First-principles data

compound & symmetry & case & theory & remark & E − E(P-6m2 order, 12% unlike pairs) [meV atom⁻¹] \\
\hline
CrMoP2 & P-6m2 & P-6m2 order with 19% unlike pairs & vdW-DF-cx & doubtful: it includes the strain energy of another functional's geometry & -0.407 \\